Simulation summary

Within DFT (r2SCAN), SrIr2P2 (P3221) is found to have an averaged Sr self-IFC of 95 N/m, an averaged Ir self-IFC of 254 N/m and an averaged P self-IFC of 251 N/m. Within r²SCAN+rVV10, strontium nitride iodide (R-3m, No. 166) is found to have an averaged Sr self-IFC of 91 N/m, an averaged N self-IFC of 78 N/m and an averaged I self-IFC of 56 N/m. Within r²SCAN+U, NiFe2(PO4)2 (P21/c) is found to have an averaged Ni self-IFC of 198 N/m, an averaged Fe self-IFC of 156 N/m, an averaged P self-IFC of 986 N/m and an averaged O self-IFC of 335 N/m. zeta-vanadium pentoxide (C2/m, No. 12) was studied in DFT (r2SCAN), where its averaged V self-IFC equals 597 N/m and its averaged O self-IFC equals 269 N/m.